Computed values

[HSEsol] CrTiCN [P4mm], (110) surface plane, 10.4 Å thick film: magnetization M = 0.60 μB/atom
[optB88-vdW] BaAgBiS3 [P2_1/m], neutral antisite Ba on the Bi sublattice (BaBi), 24-atom supercell, elemental reference states (remark: doubtful: it includes the strain energy of another functional's geometry): E_f = -2.66 eV
[r2SCAN+rVV10] Zn2CdTe3 [Cmc21], (100) surface, 6.6 Å film: electron affinity = 3.40 eV
[SCAN+rVV10] Hf8C5N3 [R-3m]: DOS within ~0.4 eV of EF = 0.192 states/eV per atom
[rev-vdW-DF2] A15 Cr3Si: DOS within ~0.4 eV of EF = 0.702 states/eV per atom
[rMGGAC] PdZrMoSe6 [Cm]: DOS within ~0.4 eV of EF = 0.237 states/eV per atom
[DFT-HSE06] NbPt5Pd2 [I4/mmm]: DOS within ~0.4 eV of EF = 0.631 states/eV per atom
[DFT-PBEsol] MgP2 [P4_32_12], substitutional Li on the Mg site (LiMg), 1 out of 16: calculated max. energy gap near EF = 1.168 eV, calculated energy gap between occupied and unoccupied states = 0.000 eV
[DFT (LDA)] MgAl2GeN4 [Pm], substitutional As on the N site (AsN) (next to 1 Al, 1 Ge and 2 Mg), 1 out of 16 (remark: doubtful: it includes the strain energy of another functional's geometry): substitutional energy = 5.26 eV
[PBEsol+DMFT] Heusler MnFe2Si, substitutional Re on the Mn site (ReMn), 1 out of 8: maximum long-time d-shell magnetic moment in the paramagnetic phase = 2.802 Bohr magnetons, maximum equal-time d-shell moment = 3.114 Bohr magnetons
[DFT-PBEsol] Sc3As2S [P-3m1], (10-10) surface, 13.1 Å film: vacuum work function = 3.79 eV
[vdW-DF-cx] In2Ga3Al3P8 [Pm], substitutional Zn on the In site (ZnIn) (site 1 of 2), 1 out of 4 (remark: doubtful: it includes the strain energy of another functional's geometry): substitutional energy = 0.39 eV